Calculated properties

formula & method & remark & result \\
\hline
BiScO3/SrSnO3 interface, strained to SrSnO3 (001) & a dielectric-dependent hybrid with spin–orbit coupling & this method failed a lab check: barrier for electrons & electron barrier from the first layer into the second -0.547 eV \\
AlAs0.875P0.125/Al0.25Ga0.75As0.875P0.125 interface, strained to AlP0.625Sb0.375 (001) & HSE06 with spin–orbit coupling & - & electron barrier from the first layer into the second 0.135 eV; hole barrier from the first layer into the second -0.449 eV; computed first layer's gap 1.844 eV; computed second layer's gap 1.529 eV \\